transition-state theory on rev-vdW-DF2//r2SCAN+rVV10 predicts that the reaction [C4H11O2Si]* + Mo(CO)6 → [C4H11O2Si]Mo(CO)5* + CO at a full inhibitor layer of butyltrihydroxysilane (bound by Si(nBu)(OH)3 + H* → SiC4H11O2* + H2O; 2.8 per nm²) on non-crystalline SiO2 with 4.1 surface OH groups per square nanometer (supercell area 1.45 nm², p_gas = 10 Pa) (remark: not checked against measurements; an unconfirmed saddle; one patch of a glass that a learned potential made; the slab has a lower form; with estimated vibrations) has an activation energy of the reaction from the adsorbed state, from the local Arrhenius slope at 250 °C of 1.39 eV, a base-10 logarithm of the unimolecular rate constant from the adsorbed state in s⁻¹ at 250 °C of -1.0, a log10(k_−1/s⁻¹) for the reverse step at 250 °C of 8.6 and a log10 of the probability of reaction per gas-surface collision at 250 °C of -12.9.